Calculated properties

compound, system, method, remark, result
adsorbate-free Au(111), "etch step CH3Cl(g) → CH3 (on 1 Au) + Cl (on 3 Au) (CH3Cl breaking its C-Cl bond), 1.16 nm² cell", rev-vdW-DF2//r²SCAN+rVV10, not checked against measurements, barrier height measured from the adsorbed state 1.55 eV; transition-state energy relative to the separated reactants 1.25 eV; barrier height for the reverse reaction 1.38 eV; overall barrier (largest rise from any state to a later one) 1.55 eV
α-cristobalite SiO2(101) with a single-silanol density of 4.9 nm⁻², "reaction O-AlEt2* + H → O-AlEt* + C2H6 (ligand's removal by a hydrogen atom; following O-H* + AlEt3 → O-AlEt2* + C2H6; the grafted Al is bonded to one O and one OH of the surface), 1.63 nm² cell", RPBE//r²SCAN+rVV10, not checked against measurements, "intrinsic activation energy (adsorbed state to transition state) 0.69 eV; transition-state energy relative to the separated reactants 0.75 eV; reverse activation energy relative to the adsorbed products 2.07 eV; effective activation barrier E_eff (maximum height of any state above any preceding state, desorption included) 0.75 eV"